PbO2 (space group Pnnm) by r²SCAN => D_calc 9.36 g cm⁻³, ΔE vs. competing phases -38 meV/atom, cohesive energy per atom 3.76 eV atom⁻¹; vs expt.: PbO2 (P42/mnm): cohesive energy 970.7 kJ/mol (298 K); PbO2 (plattnerite, P42/mnm): density 9.42 g/cm³ (natural mineral)
CdSiTe3 (space group I-42d) by r2SCAN+rVV10 => D_calc 5.19 g cm⁻³, ΔE vs. competing phases 24 meV/atom, cohesive energy per atom 2.94 eV atom⁻¹
Ba7LaTa15TcO48 (space group P3, #143) by r²SCAN => D_calc 7.02 g cm⁻³, ΔE vs. competing phases 30 meV/atom, cohesive energy per atom 7.10 eV atom⁻¹
hulsite (Fe3O2(BO3)) by r2SCAN+U => D_calc 4.75 g cm⁻³, ΔE vs. competing phases -22 meV/atom; vs expt.: Fe3O2(BO3) (paigeite, Pbam): density 4.7 g/cm³